Computed values

formula; case; theory; remark; result
AlN (wurtzite), Y content 8.33% of cation sites; (0001) film, biaxial strain ε = -2%, one Al44Y4N48 quasirandom cell, no domain walls; r2SCAN+rVV10; this method missed its lab check; d33,eff of a clamped film along the film normal 3.54 pm/V
rutile-type TiO2 with 2 substitutional Al on the Ti sublattice and 1 vacancy on the O sublattice per 8-formula-unit cell; film orientation: (101), biaxial strain: -2%, space group: P1, configuration: lowest in energy found, axes: ideal rutile cell; r2SCAN+rVV10; "this method missed its lab check; r2SCAN+rVV10 missed a lab check of how strain shifts anatase's soft mode; undoped rutile TiO2 comes out much too soft"; "soft-mode frequency along the a axis 157 1/cm; soft-mode frequency along the b axis 276 1/cm; frequency of the soft mode polarized along c 157 1/cm; relative weight of the soft mode in the phonon part of the permittivity (E ∥ a) 0.11; soft-mode fraction of the ionic dielectric constant along b 0.10; fraction of the c-axis ionic permittivity due to the soft mode 0.51"